## AlIn5P3Sb3 in Cm, tellurium substitutional on antimony (next to 4 In), 1-in-9 replacement
PET-OMat-S (machine-learned potential) results
substitution energy E_sub: -0.49 eV

## α′-InAg3 in Pm-3m, ruthenium substitutional on silver, 1-in-24 replacement
HSE06 results
remark: doubtful
substitution energy E_sub: 1.15 eV